Simulation summary

At the r2SCAN and r2SCAN+rVV10 level, cubic Ag3TaSe4 (P-43m, cubic) (remark: signs depend on the cell's orientation) shows a Pockels tensor component r41 of 0.26 pm/V.

According to DFT (r2SCAN), cervantite (SbO2) (remark: signs depend on the cell's orientation) has a Pockels tensor component r51 of -1.76 pm/V, a Pockels tensor component r23 of 1.27 pm/V, a Pockels tensor component r33 of 1.05 pm/V, a Pockels tensor component r42 of 0.38 pm/V and a Pockels tensor component r13 of -0.13 pm/V.

At the DFT (r2SCAN) level, triclinic Ge2B2O5 (P1, triclinic) (remark: signs depend on the cell's orientation) shows a Pockels tensor component r11 of -2.21 pm/V, a Pockels tensor component r23 of -0.65 pm/V, a Pockels tensor component r21 of -0.57 pm/V, a Pockels tensor component r33 of -0.47 pm/V, a Pockels tensor component r32 of 0.42 pm/V and a Pockels tensor component r52 of -0.35 pm/V.

According to DFT (r2SCAN), rhombohedral ZnGaPS (R3m, rhombohedral) (remark: signs depend on the cell's orientation) has a Pockels tensor component r33 of -1.82 pm/V, a Pockels tensor component r22 of 1.25 pm/V, a Pockels tensor component r51 of 1.06 pm/V and a Pockels tensor component r13 of 0.96 pm/V.